- defect complex of Ti_Al and H near the interface of amorphous Al₂O₃ on amorphous InGaZnO₄, 1.3 Å into the amorphous Al2O3 from interface 1: DFT-HSE06 (remark: one site in one model; the passivant doesn't stay bonded at the defect; its depth differs with its charge; this method missed its lab check) isotropic Ti-47 hyperfine coupling constant of the atom with the largest spin density, charge state +1 41.7 MHz